NiPdGe$_{2}$(100) slab in No. 31, 5.3 Å film by DFT-PBE (remark: doubtful: it includes the strain energy of another functional's geometry) → surface energy 1.17 J/m2
CdZnSe2 in P3m1, (11-20) surface, 6.3 Å film by PET-OMAD-S (machine-learned potential) → surface energy 0.31 J/m2
PtMnAs(110) slab in No. 216, 6.3 Å film by DFT-PBE (remark: doubtful: it includes the strain energy of another functional's geometry) → surface energy 1.02 J/m2
MoGeSi(110) slab in No. 107, 4.6 Å film by PET-OMAD-S (machine-learned potential) → surface energy 1.88 J/m2